When a (010)-oriented Ag2HgSiS3Se surface (Cm) (d_slab = 11.8 Å) is calculated with WC, the calculated band gap is 1.09 eV.